Computed values

r2SCAN on r2SCAN+rVV10 geometries gives a surface O atom (bonded to H and Si, and to Al of the adsorbate; donating an H bond to O; 0.1 Å below the adsorbate-free surface's top heavy atom) beside intact adsorbed AlMe2Cl on OH-terminated α-cristobalite SiO2(101) bearing 4.9 single Si–OH groups per square nanometer (at a coverage of 0.61/nm²) a ground-state QTAIM charge of O of -1.55 e and a Bader charge of O with the core hole (hole charge included) of -0.99 e.

r2SCAN on r2SCAN+rVV10 geometries predicts that a surface O atom (bonded to 3 Hf; 3.9 Å below the adsorbate-free surface's top heavy atom) beside reacted MoOCl4 (split into Cl3MoO (on O) and Cl (on Hf)) on HfO2 (amorphous, 6.7 surface OH per nm²) (at a coverage of 0.84/nm²) (remark: one small patch, and a learned potential made the glass; other products may be lower) has a ground-state QTAIM charge of O of -1.27 e and a Bader charge of O with the core hole (hole charge included) of -0.78 e.